First-principles data

## ErCuGe (P6<sub>3</sub>mc), (11-24) slab
r²SCAN results
specific surface energy: 1.49 J m-2